Formula & Space group & System & Method & Remark & log10 of the diffusion coefficient in m²/s at 100 °C & log10 of the diffusion coefficient in m²/s at 400 °C & log10 of the diffusion coefficient in m²/s at 800 °C & Effective activation energy of diffusivity, −k$_{B}$ d(ln D)/d(1/T), at 400 °C [eV] & log₁₀[D₀/(m² s⁻¹)] at 400 °C \\
\hline
TiSi2 & Fddd & I migration by the interstitial mechanism, at rest I takes a site of Si and pushes that atom out, with a the shortest axis and c the longest, in the fastest direction, along [001] & RPBE + harmonic transition-state theory on rescaled r²SCAN geometries and vibrations & not checked against measurements; the small cell strains the interstitial, raising its energy; the small cell strains the saddle, raising its energy; one saddle of the network is mostly a move of host atoms, with an assumed prefactor; one hop wasn't confirmed by a DFT saddle, so a barrier may be higher; most of the impurity would be trapped at vacancies, so a measured diffusivity would be lower & -43.1 & -26.7 & -19.1 & 2.72 & -6.3 \\
orthorhombic Mo$_{2}$C & Pbcn, #60 & migration of the F interstitial, along [100], the slowest diffusion direction & RPBE + harmonic transition-state theory on rescaled r²SCAN geometries and vibrations & not checked against measurements & -31.7 & -20.7 & -15.7 & 1.81 & -7.1 \\